Ni2Pt6GeSi3 (Pm)
functional: PBEsol
remark: doubtful: it includes the strain energy of another functional's geometry
formation energy referenced to the Pm phases of Ni8GeSi3 and Pt8GeSi3: 24.17 meV/atom

Ge1 Ni7 Pt1 Si3 (Pm, #6)
functional: PET-OMat-S (machine-learned potential)
remark: doubtful: the cell and its end members may not have kept one structure
formation energy referenced to the Pm phases of Ni8GeSi3 and Pt8GeSi3: 6.962 meV/atom